[HSE06 on r²SCAN geometries] amorphous InGaZnO4 of low density (4.75 g/cm³), In atom (neighbours O at 2.07, 2.14 and 2.14 Å; nearest metal In at 3.11 Å; 2.99 Å from the defect) with the most spin in its sphere at an O vacancy holding one H (charge 0; as H on metal; the missing O was bonded to 2 In and 1 Ga; nearest metals Ga at 1.8 Å, In at 2.3 Å, Zn at 2.9 Å, In at 3.0 Å and Ga at 3.1 Å) (remark: a learned potential made the glass; this form is never the stable one in HSE06): s-orbital spin population in the atom's PAW sphere = 0.263 electrons, np↑ − np↓ within the atomic PAW sphere = 0.086 electrons, d contribution to the atomic spin moment inside the PAW sphere = 0.004 electrons
[LAK on r²SCAN geometries] amorphous indium gallium zinc oxide with an atomic ratio of In:Ga:Zn = 2:3:1, H atom (neighbours Ga at 1.65 Å (which has 3 O), In at 1.95 Å (5 O); nearest O at 2.58 and 2.62 Å) at an O vacancy with one H 3.0 Å away (charge 0; as H on metal; the missing O was bonded to 2 In, 1 Ga and 1 Zn; the metals nearest to the vacant site are In at 1.9 Å, In at 2.0 Å, In at 2.6 Å, In at 2.9 Å and In at 3.4 Å) (remark: a learned potential made the glass; the structure isn't a minimum in HSE06; this form is never the stable one in HSE06): s-orbital spin population in the atom's PAW sphere = 0.004 electrons
[HSE06 on r²SCAN geometries] amorphous indium gallium zinc oxide with an atomic ratio of In:Ga:Zn = 1:1:2, In atom (neighbours O at 2.02, 2.03, 2.09 and 2.13 Å; nearest metal Zn at 3.19 Å; 5.48 Å from the defect) at an O vacancy with one H 3.4 Å away (charge 0; as H on metal; the missing O was bonded to 1 Ga and 3 Zn; the metals nearest to the vacant site are Zn at 1.8 Å, Ga at 1.8 Å, Zn at 2.9 Å, Zn at 3.4 Å and Zn at 3.4 Å) (remark: a learned potential made the glass; this form is never the stable one in HSE06): s-orbital spin population in the atom's PAW sphere = 0.001 electrons, np↑ − np↓ within the atomic PAW sphere = 0.001 electrons, d contribution to the atomic spin moment inside the PAW sphere = 0.000 electrons
[DFT-r2SCAN] amorphous indium gallium zinc oxide with an atomic ratio of In:Ga:Zn = 10:1:1, In atom (neighbours O at 2.00, 2.08, 2.09, 2.15 and 2.59 Å; nearest metal Zn at 3.06 Å; 3.72 Å from the defect) at an O vacancy (charge +1; the missing O was bonded to 3 In; nearest metals In at 2.2 Å, In at 2.3 Å, In at 2.8 Å, Zn at 3.6 Å and In at 3.7 Å) (remark: a learned potential made the glass; it may ionize in a larger cell; this form is never the stable one in HSE06): s-orbital spin population in the atom's PAW sphere = 0.003 electrons, np↑ − np↓ within the atomic PAW sphere = -0.001 electrons, d contribution to the atomic spin moment inside the PAW sphere = 0.000 electrons
[LAK on r²SCAN geometries] amorphous form of Ga₂O₃, Ga atom (neighbours O at 1.82, 1.87, 1.97 and 1.98 Å; nearest metal Ga at 2.67 Å; 3.84 Å from the defect) at an O vacancy (charge +1; the missing O was bonded to 3 Ga; nearest metals Ga at 1.9 Å, Ga at 2.2 Å, Ga at 3.1 Å, Ga at 3.1 Å and Ga at 3.2 Å) (remark: a learned potential made the glass; this form is never the stable one in HSE06): s-orbital spin population in the atom's PAW sphere = 0.038 electrons, np↑ − np↓ within the atomic PAW sphere = 0.044 electrons, d contribution to the atomic spin moment inside the PAW sphere = 0.013 electrons
[HSE06 on r²SCAN geometries] amorphous indium gallium zinc oxide with an atomic ratio of In:Ga:Zn = 1:2:1, O atom (neighbours Zn at 1.91 Å (which has 4 O), Ga at 1.94 Å (4 O), Zn at 2.14 Å (5 O), In at 2.15 Å (6 O); 3.27 Å from the defect) at an O vacancy with two H 2.4 and 2.7 Å away (charge +1; as H2; the missing O was bonded to 1 In, 1 Ga and 1 Zn; the metals nearest to the vacant site are Ga at 2.0 Å, Zn at 2.0 Å, In at 2.9 Å, Ga at 3.1 Å and Ga at 3.2 Å) (remark: a learned potential made the glass; this form is never the stable one in HSE06): s-orbital spin population in the atom's PAW sphere = 0.003 electrons, np↑ − np↓ within the atomic PAW sphere = 0.037 electrons
[HSE06 on r²SCAN geometries] amorphous indium gallium zinc oxide with an atomic ratio of In:Ga:Zn = 1:3:6, O atom (neighbours Ga at 1.86 Å (which has 3 O), Zn at 1.93 Å (5 O), Zn at 1.99 Å (4 O); 3.92 Å from the defect) at an O vacancy holding one H (charge 0; as H on metal; the missing O was bonded to 2 Ga and 2 Zn; nearest metals Ga at 1.8 Å, Ga at 2.1 Å, Zn at 2.5 Å, Zn at 2.9 Å and Zn at 2.9 Å) (remark: a learned potential made the glass; this form is never the stable one in HSE06): s-orbital spin population in the atom's PAW sphere = 0.008 electrons, np↑ − np↓ within the atomic PAW sphere = 0.072 electrons
[HSE06 on r²SCAN geometries] In-Zn-O in the amorphous phase (In:Zn at. ratio 1:1), In atom (neighbours O at 2.01, 2.03 and 2.14 Å; nearest metal Zn at 2.88 Å; 2.89 Å from the defect) with the most spin in its sphere at an O vacancy holding one H (charge 0; as H on metal; the missing O was bonded to 1 In and 2 Zn; nearest metals Zn at 1.6 Å, In at 2.1 Å, Zn at 2.3 Å, In at 2.9 Å and Zn at 3.4 Å) (remark: a learned potential made the glass; this form is never the stable one in HSE06): s-orbital spin population in the atom's PAW sphere = 0.105 electrons, np↑ − np↓ within the atomic PAW sphere = 0.090 electrons, d contribution to the atomic spin moment inside the PAW sphere = 0.007 electrons
[DFT-r2SCAN] amorphous In-Ga-Zn oxide (In:Ga:Zn = 1:4:1), O atom (neighbours Ga at 1.86 Å (which has 3 O), Ga at 1.89 Å (4 O), Ga at 1.93 Å (4 O); 3.22 Å from the defect) at an O vacancy with one H 3.0 Å away (charge 0; as a hydroxyl; the missing O was bonded to 1 In and 2 Ga; the metals nearest to the vacant site are Ga at 1.4 Å, In at 1.7 Å, Ga at 1.7 Å, Ga at 3.3 Å and Ga at 3.4 Å) (remark: a learned potential made the glass; it may ionize in a larger cell): s-orbital spin population in the atom's PAW sphere = 0.013 electrons, np↑ − np↓ within the atomic PAW sphere = 0.031 electrons